r2SCAN+rVV10 predicts that a lone Mo adatom on the Mg-alloyed Ta(110) surface, with Mg in 25% of top-layer sites (remark: this method missed its lab check on metal adatoms; the added element's arrangement is assumed; one such structure, met by chance) has an E_ads relative to the isolated atom, incorporated or surface-restructured configuration of -6.695 eV.